Computed values

Within HSE06, a Zr_Ga[0] center in hexagonal Zr3GaC2 (zirconium gallium carbide) in P63/mmc (36-atom cell) is found to have an electronic density of states near the Fermi level (within about 0.4 eV) of 0.215 states/eV per atom.